Calculated properties

Within r2SCAN, CsCaP [P4/nmm] (at 4 GPa) is found to have a volumetric change of -11.81 %.